{"formula": "orthorhombic In3Rh2Ir(010) surface", "sg": "Cmmm", "case": "13.1-Å-thick slab", "xc": "r2SCAN meta-GGA", "mean NN distance [Å]": 2.741, "film thickness t from the outermost nuclear positions [Å]": 11.50, "min. internuclear distance [Å]": 2.682}
{"formula": "tetragonal In5Y4Sr(110) surface", "sg": "P4/mmm", "case": "5.3-Å-thick slab", "xc": "WC", "remark": "doubtful", "electronic density of states near the Fermi level (within about 0.2 eV) [states/eV per atom]": 0.881}
{"formula": "orthorhombic In2Hf", "sg": "Cmmm", "xc": "PET-OMat-S (machine-learned potential)", "shear modulus (VRH average) [GPa]": 39.50, "aggregate Young's modulus Y (VRH) [GPa]": 102.0, "polycrystalline Poisson's ratio ν (Hill average)": 0.291, "longitudinal wave velocity of the polycrystalline aggregate [km/s]": 3.632, "v_t (polycrystal) [km/s]": 1.971, "Debye temperature Θ_D from the average sound velocity [K]": 232.9}
{"formula": "cubic ZnYMgCa", "sg": "F-43m", "case": "substitutional aluminum on the zinc site, 1 out of 8", "xc": "OFR2", "remark": "doubtful: it includes the strain energy of another functional's geometry", "energy of substitution [eV]": -0.36}
{"formula": "hexagonal Sn3La5Br", "sg": "P63/mcm", "case": "neutral tin on the bromine site, 36-atom supercell, referenced to the pure elements", "xc": "r2SCAN+rVV10", "defect formation enthalpy ΔH_f [eV]": 3.20}
{"formula": "tetragonal Bi2SnCd", "sg": "I-42d", "case": "neutral cadmium vacancy defect, 32-atom supercell, referenced to the pure elements", "xc": "DFT-LDA", "remark": "doubtful: it includes the strain energy of another functional's geometry", "defect formation enthalpy ΔH_f [eV]": 0.79}
{"formula": "Mn2Ga5", "sg": "P4/mbm", "case": "(100) surface, 13.0 Å film", "xc": "DFT (PBEsol)", "electronic density of states near the Fermi level (within about 0.2 eV) [states/eV per atom]": 0.444, "DOS spin polarization near E_F [%]": -14.29, "largest local spin magnetic moment μ_spin [Bohr magnetons]": 2.682}
{"formula": "trigonal Ga2ZnSc3", "sg": "P-3m1", "xc": "DFT-LDA", "electronic density of states near the Fermi level (within about 0.4 eV) [states/eV per atom]": 0.603}